Rb2(O2)F6 (P1)
functional: r2SCAN
atomic volume: 18.1 Å^3/atom

Gd2YNiPt2Sn3 (Amm2)
functional: r2SCAN
atomic volume: 21.2 Å^3/atom

monoclinic Ba₂AcUO₆ (P2₁/c, #14)
functional: r2SCAN+U
atomic volume: 18.2 Å^3/atom

tetragonal SrMgAuSn₂ (I-4m2, #119)
functional: r2SCAN
atomic volume: 26.0 Å^3/atom